crystal	system	functional	remark	most stable defect charge state with the Fermi energy at the valence-band maximum of InP [e]	thermodynamically stable charge state at E_F = E_CBM in InP [e]
In vacancy near the Al2O3/InP(001) interface with In termination	1.2 Å into the InP from interface 1, the upper cation-terminated (001) face of InP against Al2O3, at a site bonded to 2 O + 2 P	r2SCAN meta-GGA	one site in one model; shallow levels aren't counted; the defect moves or rebonds away from this site; includes a wider rearrangement of the stack; a charge may be bound only by the small cell	3	-1